Computed values

At the PBE level, NaMn2Br6 (C2/m) shows a formation energy of -0.9 eV per atom.

According to PBEsol+DMFT at 600 K, paramagnetic, Ba2Mn3Sb2O2 (No. 139) (double counting: following, kelvin: 600) has a gap of the paramagnet by DMFT of 1.0 eV, a paramagnet's largest lasting local moment along one axis by DMFT of 4.8 μB and a largest instantaneous local moment along one axis by DMFT of 4.83 μB.

According to PBE linear response, mean field, MnNiGe (No. 189) (transition: Curie) has a mean-field Curie temperature by linear response of 683 K.

At the PBE level, K3SbO4 (No. 13) shows a magnetic moment of 0.0 μB per atom.

At the HSEsol level, KCdSb (No. 187) shows a formation energy of -0.4 eV per atom.

According to r²SCAN+U, ferric vanadate (FeVO4) (No. 109) has a calculated least direct gap of 1.48 eV. As measured, FeVO4 (phase I, P-1) has a band gap of 2.1 eV.

According to PBE, IrPSe (Pca21) has a calculated least direct gap of 1.98 eV.

At the HSEsol level, vacancy-ordered double perovskite cesium tin(IV) chloride (No. 225) shows a formation energy of -1.7 eV per atom.

At the PBEsol level, CuSe6Cl2 (No. 2) shows a strongest hopping in the frontier d bands of 0.043 eV, a spread of the frontier d orbitals' levels of 0.00 eV, a width of the frontier d band of 0.53 eV and a dimensions in which the strong hoppings join the ions of 3.

At the HSE06 level, TlAlF4 (I4/mcm) shows a calculated least direct gap of 5.42 eV.

According to r²SCAN with independent particles and HSE06's gap, at long wavelengths, cristobalite-type BPO4 (I-4) (gap: HSE06, wavelength: 589, thickness: 500) has a long-wave refractive index by independent particles of 1.58 and a long-wave birefringence by independent particles of 0.012. In experiments on it, the refractive index is 1.597 (high-cristobalite type, at 589 nm, mean index) and the size of the birefringence is 0.0056 (at 589 nm).

At the r2SCAN level, UOsB4 (Cmmm) shows an excess of the states just below the Fermi level over those just above of 0.0 % and a density of states on the side that has fewer of 0.51 per eV per atom.

According to r²SCAN+rVV10, KTl3(CO3)Cl2 (No. 6) has a volume of 22 Å³ per atom.

At the r2SCAN level, KNO2 (P21/c) shows a density of 2.01 g/cm³, an energy above competing phases of 16 meV/atom and a cohesive energy of 3.81 eV/atom. Measurements on KNO2 (phase not stated) find a density of 1915 kg/m³, or 1.915 g/cm³ (298 K).

According to r2SCAN, Gd4Sc2O9 (No. 12) has a density of 7.14 g/cm³, an energy above competing phases of 34 meV/atom and a cohesive energy of 7.06 eV/atom.

At the r²SCAN+rVV10 level, Ta3As2O10F (No. 5) shows a density of 6.24 g/cm³, an energy above competing phases of 56 meV/atom and a cohesive energy of 6.33 eV/atom.

According to r2SCAN, CoRh (No. 187) has a largest atomic moment of 2.18 μB, a magnetisation of 1.27 T, a size of the spin polarisation at Fermi level of 50 % and a lead of parallel spins over the best other order of 63 meV per magnetic atom.

According to r2SCAN, CuF3 (Im-3) has a density of 4.29 g/cm³, an energy above competing phases of 12 meV/atom and a cohesive energy of 3.28 eV/atom.

At the r2SCAN level, Ba2Pb5Bi (No. 139) shows a volume of 34 Å³ per atom.

According to r2SCAN, Ba2Cu3P4 (No. 72) has a magnetic moment of 0.0 μB per atom.

At the r2SCAN level, cesium tetrathioantimonate (Cs3SbS4) (No. 217) shows a magnetic moment of 0.0 μB per atom.

At the HSE06 level, NaFePO5 (No. 1) shows a largest atomic moment of 3.89 μB, a magnetisation of 0.00 T and a lead of parallel spins over the best other order of -28 meV per magnetic atom.

At the PBE level, barium digermanide (BaGe2) (No. 212) shows a magnetic moment of 0.0 μB per atom.

At the r2SCAN level, HoAl (Pbcm) shows a formation energy of -0.5 eV per atom.